With r²SCAN, we obtain for C on Si's site next to Sb on Si's site in diamond cubic Si (space group Fd-3m) (charge -1, Cs but nearly C3v symmetry, local vibrational mode: the highest of 2) a vibrational frequency in the harmonic approximation of 776 cm⁻¹, a harmonic wavenumber for a supercell of 64 lattice sites with single-k-point sampling of 786 cm⁻¹ and a vibrational frequency in the harmonic approximation with the defect's C labelled as ¹³C rather than ¹²C of 751 cm⁻¹.